{"formula": "Br6 Cd1 Sn1", "sg": "R-3, no. 148", "xc": "mBEEF", "onset of strong absorption (10 per μm) [eV]": 2.320, "reflectance at 589 nm [%]": 18.80, "refractive index at 589 nm": 2.496, "extinction coefficient at 589 nm": 0.271, "refractive index at 193 nm": 2.094, "extinction coefficient at 193 nm": 0.856}
{"formula": "Au2GaAsSe4", "sg": "I-4", "xc": "LAK", "onset of strong absorption (10 per μm) [eV]": 1.268, "reflectance at 589 nm [%]": 40.38, "refractive index at 589 nm": 2.997, "extinction coefficient at 589 nm": 2.033, "refractive index at 193 nm": 2.043, "extinction coefficient at 193 nm": 1.744}
{"formula": "Be1 Cd5 S1 Se5", "sg": "P3m1, no. 156", "xc": "PBEsol", "onset of strong absorption (10 per μm) [eV]": 2.603, "reflectance at 589 nm [%]": 23.92, "refractive index at 589 nm": 2.870, "extinction coefficient at 589 nm": 0.335, "refractive index at 193 nm": 1.990, "extinction coefficient at 193 nm": 2.149}
{"formula": "Mg1 Pb1 Sn1 Te3", "sg": "C2/m, no. 12", "case": "C2-ordered, unlike-pair fraction 57%", "xc": "mBJ", "remark": "doubtful: a label or description may not fit the structure that was computed", "onset of strong absorption (10 per μm) [eV]": 1.376, "reflectance at 589 nm [%]": 50.31, "refractive index at 589 nm": 4.805, "extinction coefficient at 589 nm": 2.233, "refractive index at 193 nm": 1.457, "extinction coefficient at 193 nm": 1.983}